DFT results

Q: What does r2SCAN+rVV10 give for hannayite ((NH4)2Mg3(HPO4)4·8H2O)?
A: The B/G ratio is 2.17, the longitudinal sound velocity vL is 6.30 km s⁻¹, the transverse elastic wave velocity vt is 3.37 km s⁻¹, the average sound velocity is 3.76 km s⁻¹, the Debye characteristic temperature is 554 K and the amorphous limit of the lattice thermal conductivity is 1.8 W/m·K.

Task: estimate the r²SCAN result for Mg3Ni2Zn (space group Fd-3m) (remark: metallic, and in good metals electrons carry most of the heat).
Answer: B/G ratio 2.01, longitudinal sound velocity vL 5.46 km s⁻¹, transverse elastic wave velocity vt 2.99 km s⁻¹, average sound velocity 3.33 km s⁻¹, Debye characteristic temperature 398 K and amorphous limit of the lattice thermal conductivity 1.0 W/m·K

Task: estimate the r²SCAN result for DyWC2 (space group No. 62) (remark: metallic, and in good metals electrons carry most of the heat).
Answer: B/G ratio 1.77, longitudinal sound velocity vL 5.70 km s⁻¹, transverse elastic wave velocity vt 3.24 km s⁻¹, average sound velocity 3.60 km s⁻¹, Debye characteristic temperature 456 K and amorphous limit of the lattice thermal conductivity 1.2 W/m·K

Task: estimate the r²SCAN result for La3Mg4Pt4 (space group No. 71) (remark: metallic, and in good metals electrons carry most of the heat).
Answer: B/G ratio 3.32, longitudinal sound velocity vL 3.51 km s⁻¹, transverse elastic wave velocity vt 1.63 km s⁻¹, average sound velocity 1.83 km s⁻¹, Debye characteristic temperature 193 K and amorphous limit of the lattice thermal conductivity 0.47 W/m·K